Crystal & Symmetry & Case & Functional & Remark & Result \\
\hline
(100) BeCN$_{2}$ surface & No. 119 & 8.9 Å slab & WC & - & computed band-gap energy 3.97 eV \\
(11$\bar{2}$0) CaNbB$_{4}$ surface & No. 191 & 9.3 Å slab & DFT-PBEsol & - & computed band-gap energy 0.00 eV \\
Ag$_{2}$CrBr$_{6}$ & No. 148 & nanosheet, number of layers: 2 & rev-vdW-DF2 & doubtful: the smearing may have much effect on the result & net spin moment 0.24 μ_B/atom \\
Sb$_{2}$Te$_{3}$ & No. 164 & nanosheet, 1-layer & r²SCAN+D3(BJ) & - & nearest-neighbor distance averaged over all atoms 3.025 Å; distance between the outermost atomic planes 7.375 Å; unit-cell parameter a 4.261 Å \\
Ca$_{3}$Co$_{4}$Ga$_{2}$ & No. 12 & - & DFT-r2SCAN & - & net spin moment 0.46 μ_B/atom \\
Zr$_{4}$ZnO$_{2}$ & No. 11 & - & TASK & - & N(E) within ~0.4 eV of E$_{F}$ 0.432 states/eV per atom \\
Ta5Fe & C2/m & - & DFT-HSE06 & - & N(E) within ~0.4 eV of E$_{F}$ 0.776 states/eV per atom; DOS spin polarization near E$_{F}$ -9.01 %; largest single-site spin moment (m$_{max}$) 2.798 μ_B \\
TaNb$_{7}$N$_{5}$ & No. 38 & Vac$_{Nb}^{0}$ (site 4 of 4), simulation box of 26 atoms & DFT-r2SCAN & - & N(E) within ~0.4 eV of E$_{F}$ 0.437 states/eV per atom \\